CaGaIrO6 [No. 163] / HSE / computed Eg (direct) 0.26 eV
Sr4PbO6 [No. 167] / r²SCAN / computed Eg (direct) 2.69 eV / computed fundamental gap including spin–orbit effects 2.61 eV
Pb4EuSb3O13 [Cm] / r²SCAN / computed Eg (direct) 0.77 eV / computed fundamental gap including spin–orbit effects 0.71 eV
Na2ScCrF8 [Cmmm] / HSE / computed Eg (direct) 5.42 eV
C12H13CdCl2N5 [No. 2] / HSE / computed Eg (direct) 4.04 eV / computed fundamental gap including spin–orbit effects 4.04 eV
KTbSiS4 [P21] / HSE (remark: 4f levels left out) / computed Eg (direct) 3.85 eV
Cs2KAgO2 [Pnnm] / HSE / computed Eg (direct) 3.34 eV / computed fundamental gap including spin–orbit effects 3.10 eV
GdSiTe3 [R-3] / HSE / computed Eg (direct) 1.56 eV / computed fundamental gap including spin–orbit effects 1.32 eV
ordered Cs1.5K0.5CuAs [No. 6] / HSE / computed Eg (direct) 1.62 eV / computed fundamental gap including spin–orbit effects 1.54 eV
Sr3MgPtO6 [No. 167] / HSE / computed Eg (direct) 4.51 eV / computed fundamental gap including spin–orbit effects 4.43 eV / computed minimum direct band gap with spin-orbit coupling 4.44 eV
RuI3Br [No. 11] / HSE / computed Eg (direct) 0.93 eV
CaGeTe2 [No. 6] / HSE / computed Eg (direct) 1.39 eV